Computed values

We ran r2SCAN on PuRhGa (space group P-62m) (remark: not the ground state) and found that its DOS near E_F (about ±0.2 eV) is 1.173 states/eV per atom, its electron spin polarization in an energy window around E_F is 48.45 % and its maximum local spin moment is 5.072 μ_B.